First-principles data

crystal, symmetry, theory, atomic volume [Å³ per atom]
PdInF6, P-1, PET-MAD-S 1.6 (machine-learned potential), 13.5
La2NiCuGe2, P-6m2, TM, 21.1